{"formula": "HfNb3C4", "sg": "Cmmm", "case": "Ti substituting for Nb (site 1 of 2), 1 in 12", "xc": "PBEsol+DMFT", "largest lasting moment of a d shell in the paramagnet [μB]": 0.075, "largest instantaneous moment of a d shell [μB]": 1.651}
{"formula": "(010)-oriented La6SbBi5 surface", "sg": "C2/m, No. 12", "case": "slab thickness = 13.9 Å", "xc": "HSE12s", "theoretical band gap [eV]": 0.0}
{"formula": "SrMgPdAg", "sg": "R3m, No. 160", "case": "platinum incorporated on the palladium sublattice, on 1 of 8 sublattice sites", "xc": "MS-B86bl", "remark": "doubtful: it includes the strain energy of another functional's geometry", "substitution energy [eV]": -0.3}
{"formula": "nickel aluminum oxide (NiAl2O4)", "sg": "I41/amd, No. 141", "case": "palladium incorporated on the aluminum sublattice, on 1 of 8 sublattice sites", "xc": "PBEsol+U", "density of states within about 0.4 eV of the Fermi level [states/eV per atom]": 0.104, "spin polarisation near the Fermi level [%]": -67.89, "net spin moment of the cell [μB]": 6.99, "largest spin moment on one atom [μB]": 1.815}
{"formula": "Fe4Co6NiPd5", "sg": "P-1", "xc": "HISS", "remark": "doubtful: it includes the strain energy of another functional's geometry", "energy of mixing from Fe2Co3Ni3 and Fe2Co3Pd3 in the C2/m structure [meV/atom]": 0.818}
{"formula": "Mg4CdTe5", "sg": "R3m, No. 160", "xc": "PET-MAD-S 1.6 (machine-learned potential)", "remark": "without LO-TO splitting", "highest zone-center phonon frequency [cm-1]": 290}
{"formula": "In3Al2N2P3", "sg": "Imm2, No. 44", "xc": "PET-OMAD-S (machine-learned potential)", "lowest optical phonon at the zone centre (negative if imaginary) [cm⁻¹]": 51.82}
{"formula": "(001)-oriented GaMoO4F surface", "sg": "P4/nmm, No. 129", "case": "slab thickness = 8.0 Å", "xc": "PBEsol", "ionization energy [eV]": 8.0}